Calculated properties

Crystal; Space group; Functional; Volume [Å³ per atom]
orthorhombic GeHf; Cmcm, #63; optB88-vdW; 18.7